Simulation summary

optB88-vdW//r2SCAN+rVV10 gives the reaction [CHO2]* + HfCp(NMe2)3 → NMe2* + [CHO2]Hf(C5H5)(NMe2)2* (HfCp(NMe2)3 = (cyclopentadienyl)tris(dimethylamido)hafnium) at a full inhibitor layer of HCOOH (bound by HCOOH → CHO2* + ½ H2; 7.6 per nm²) on bare Ru(0001) slab (simulation cell cross-section 1.57 nm²) (remark: not checked against measurements; a surface atom is drawn up, over an unknown barrier; from a constrained structure, not a true saddle; its electronic state is in doubt) a transition-state energy (relative to the separated reactants) of 2.92 eV and an activation barrier (from the adsorbed state) of 4.14 eV.

r2SCAN+rVV10 predicts that the reaction [C5H7O2]* + Ru(EtCp)2 → EtCp* + [C5H7O2]Ru(EtCp)* (Ru(EtCp)2 = bis(ethylcyclopentadienyl)ruthenium) at a full inhibitor layer of acetylacetone (enol) (bound by Hacac + OH* → C5H7O2* + H2O; 3.1 per nm²) on amorphous Ta2O5 surface bearing 4.7 OH groups per nm² (simulation cell cross-section 1.27 nm²) (remark: not checked against measurements; a higher saddle may lie on the way; from a constrained structure, not a true saddle; one patch of a glass that a learned potential made; the constraint may raise the top; the slab has a lower form) has a transition-state energy (relative to the separated reactants) of 3.40 eV.

r2SCAN+rVV10 gives the reaction [C4H10O3Si]H* + HfCp(NMe2)3 → [C4H10O3Si]Hf(C5H5)(NMe2)2* + HNMe2 (HfCp(NMe2)3 = (cyclopentadienyl)tris(dimethylamido)hafnium) at a full inhibitor layer of butyltrihydroxysilane (bound by Si(nBu)(OH)3 + OH* → SiC4H11O3* + H2O; 4.2 per nm²), less one molecule per cell, on amorphous HfO2 with 6.7 OH per nm² (1.19 nm² cell) (remark: not checked against measurements; an unconfirmed saddle; one patch of a glass that a learned potential made; the reference layer relaxed to a lower form) a transition-state energy (relative to the separated reactants) of -0.75 eV and an activation barrier (from the adsorbed state) of 0.18 eV.

optB88-vdW//r2SCAN+rVV10 predicts that the reaction [C6H6N]* + Ru(PhEt)(Et-chd) → [C6H6N]Ru(PhEt)* + Et-chd (Ru(PhEt)(Et-chd) = (1-ethyl-1,4-cyclohexadiene)(ethylbenzene)ruthenium) at a full inhibitor layer of aniline (bound by aniline → C6H6N* + ½ H2; 4.5 per nm²), less one molecule per cell, on clean TiN(100) (simulation cell cross-section 1.78 nm²) (remark: not checked against measurements; from a constrained structure, not a true saddle) has a transition-state energy (relative to the separated reactants) of 1.34 eV.

HSE06-D3(BJ)//r2SCAN+rVV10 gives the reaction O-H* + Hf(NEtMe)4 → O-Hf(NEtMe)3* + HNEtMe (Hf(NEtMe)4 = tetrakis(ethylmethylamido)hafnium) at a full inhibitor layer of (dimethylamino)trimethylsilane (bound by SiMe3(NMe2) + H* → SiC3H9* + C2H7N; 2.8 per nm²), less one molecule per cell, on amorphous SiO2 surface bearing 4.1 OH groups per nm² (simulation cell cross-section 1.45 nm²) (remark: not checked against measurements; from a constrained structure, not a true saddle; one patch of a glass that a learned potential made; the slab has a lower form) a transition-state energy (relative to the separated reactants) of -0.50 eV and an activation barrier (from the adsorbed state) of 0.42 eV.

ωB97M-V//r2SCAN+rVV10 predicts that the reaction Ru(tmm)(CO)3 → Ru(tmm)(CO)2* + CO (Ru(tmm)(CO)3 = tricarbonyl(trimethylenemethane)ruthenium) at a full inhibitor layer of 1,2,4-triazole (bound by triazole + NH2* → C2H2N3* + NH3; 3.4 per nm²), less one molecule per cell, on amorphous Si3N4 with 4.3 NH2 and 4.3 NH per nm² (1.16 nm² cell) (remark: not checked against measurements; its edge-sharing tetrahedra may be unusually reactive; one patch of a glass that a learned potential made; the slab has a lower form) has a transition-state energy (relative to the separated reactants) of 0.92 eV, an activation barrier (from the adsorbed state) of 1.78 eV, a shift of the transition-state energy by the inhibitor (inhibited less uninhibited surface, each at its best site) of 0.07 eV, a reaction energy (from the separated reactants to the adsorbed products) of 0.15 eV and a reaction energy (from the separated reactants to the separated products) of 0.44 eV.

PBE0-D3(BJ) on r2SCAN+rVV10 geometries gives the reaction Si-C + HF → Si-F + H-C of one molecule with one Si-C bond in organosilicate glass (SiCOH) with 25% of its bridges as Si-CH2-Si (Si32C16O48H32 model) (one site picked for a low-lying TS, d(Si–C) = 1.85 Å, attacked Si bound to 2 O + 2 C, leaving C to 2 H + 2 Si, ∠Si–C–X = 107°, 108°, 120°) (remark: barely checked against measurements; the glass is a bond-switching model; probably about 0.2 eV too low, to judge by coupled cluster on molecules) a transition-state energy (relative to the free gas and the empty glass) of 1.22 eV and an activation barrier (from the molecule's lowest state beside the bond) of 1.68 eV.

rev-vdW-DF2//r2SCAN+rVV10 predicts that the reaction O-H* + MoCl5 → O-MoCl4* + HCl at a full inhibitor layer of butanethiol (bound by BuSH + OH* → C4H9S* + H2O; 5.6 per nm²), less one molecule per cell, on Cu2O(100) with bridging OH at an areal density of 5.6/nm², standing in for copper's native oxide (simulation cell cross-section 1.43 nm²) (remark: not checked against measurements) has a transition-state energy (relative to the separated reactants) of 0.08 eV, an activation barrier (from the adsorbed state) of 1.01 eV, a shift of the transition-state energy by the inhibitor (inhibited less uninhibited surface, each at its best site) of 1.57 eV, a reaction energy (from the separated reactants to the adsorbed products) of -0.25 eV and a reaction energy (from the separated reactants to the separated products) of -0.49 eV.

r2SCAN+rVV10 gives the reaction Ru(EtCp)2 → C14H17Ru* + H* (by C-H scission; Ru(EtCp)2 = bis(ethylcyclopentadienyl)ruthenium) at a full inhibitor layer of butanal (bound by butanal → C4H7O* + ½ H2; 4.0 per nm²), less one molecule per cell, on bare W(110) slab (simulation cell cross-section 1.48 nm²) (remark: not checked against measurements) a transition-state energy (relative to the separated reactants) of -0.31 eV, an activation barrier (from the adsorbed state) of 0.67 eV, a shift of the transition-state energy by the inhibitor (inhibited less uninhibited surface, each at its best site) of 3.71 eV and a reaction energy (from the separated reactants to the adsorbed products) of -1.15 eV.

rev-vdW-DF2 on r2SCAN+rVV10 geometries gives the reaction P-O + H2 → P-H + H-O of one molecule with one P-O bond in phosphosilicate glass (PSG) with P:Si = 1:8 (Si32P4O74 model) (single site picked for low TS energy, d(P–O) = 1.55 Å, attacked P coordination 4 O, leaving O coordination 1 P + 1 Si, ∠P–O–Si = 147°) (remark: barely checked against measurements; the glass is a bond-switching model; probably about 0.2 eV too low, to judge by coupled cluster on molecules; the highest of 2 saddles; the H passes by way of another atom; a higher saddle may lie on the way) a transition-state energy (relative to the free gas and the empty glass) of 2.04 eV and an activation barrier (from the molecule's lowest state beside the bond) of 2.03 eV.

r2SCAN+rVV10 predicts that the reaction acetone → acetone* (bound by its C and its O) on amorphous Al2O3 surface bearing 7.2 OH groups per nm² (simulation cell cross-section 1.11 nm²) (remark: this method missed its lab check on barriers; a lower path may exist; one patch of a glass that a learned potential made; the slab has a lower form) has a transition-state energy (relative to the separated reactants) of -0.09 eV.

rev-vdW-DF2//r2SCAN+rVV10 gives the reaction Hf(NMe2)4 → C8H23HfN4* + H* (by C-H scission; Hf(NMe2)4 = tetrakis(dimethylamido)hafnium) at a full inhibitor layer of acetic acid (bound by AcOH → C2H3O* + O* + ½ H2; 3.9 per nm²), less one molecule per cell, on bare Mo(110) slab (simulation cell cross-section 1.54 nm²) (remark: not checked against measurements; an unconfirmed saddle) a transition-state energy (relative to the separated reactants) of -1.00 eV, an activation barrier (from the adsorbed state) of 0.28 eV and a shift of the transition-state energy by the inhibitor (inhibited less uninhibited surface, each at its best site) of 1.82 eV.

PBE0-D3(BJ) on r2SCAN+rVV10 geometries predicts that the reaction Si-N + HF → Si-F + H-N of one molecule with one Si-N bond in amorphous Si40O40N18C10H14 cell representing SiOCN with 11 at.% H (one representative bond, length 1.72 Å, reacting Si center with 2 O and 2 N neighbors, departing N with 3 Si at 118° and 118° relative to the bond) (remark: barely checked against measurements; the glass is a bond-switching model; other bonds change too; probably about 0.2 eV too low, to judge by coupled cluster on molecules; the highest of 2 saddles; the attacked bond doesn't fully break) has a transition-state energy (relative to the free gas and the empty glass) of 1.50 eV and an activation barrier (from the molecule's lowest state beside the bond) of 1.65 eV.

optB88-vdW//r2SCAN+rVV10 gives the reaction [C5H14NSi]* + Hf(NMe2)4 → NMe2* + [C5H14NSi]Hf(NMe2)3* (Hf(NMe2)4 = tetrakis(dimethylamido)hafnium) at a full inhibitor layer of (dimethylamino)trimethylsilane (bound by SiMe3(NMe2) → SiC5H14N* + ½ H2; 1.8 per nm²) on bare Pt(111) (1.67 nm² cell) (remark: not checked against measurements) a transition-state energy (relative to the separated reactants) of 0.75 eV, an activation barrier (from the adsorbed state) of 1.70 eV and a reaction energy (from the separated reactants to the adsorbed products) of 0.15 eV.

rev-vdW-DF2 on r2SCAN+rVV10 geometries predicts that the reaction Si-O + HBr → Si-Br + H-O of one molecule with one Si-O bond in organosilica glass (SiCOH) with equimolar CH3 and Si (model composition Si22C22O33H66) (attack on Si bonded to 3 O and 1 C, cleaving one typical 1.63 Å bond to O that bridges 2 Si at 133°) (remark: barely checked against measurements; the glass is a bond-switching model; probably about 0.2 eV too low, to judge by coupled cluster on molecules) has a transition-state energy (relative to the free gas and the empty glass) of 1.17 eV and an activation barrier (from the molecule's lowest state beside the bond) of 1.10 eV.

r2SCAN+rVV10 predicts that the etch step (*Si)2(*SiI)SiI + I(g) → (*Si)2SiI2 + *SiI• (I• breaking the Si-Si dimer bond) on Si(100)-(2×1), with one I on each dimer atom (1.18 nm² cell) (remark: this method missed its lab check on barriers; a higher saddle may lie on the way; includes the strain of a crowded layer; semilocal DFT tends to lower or remove radicals' barriers; the saddle may be that of another motion; without the halogen atom's spin-orbit coupling) has a transition-state energy (relative to the separated reactants) of 1.07 eV.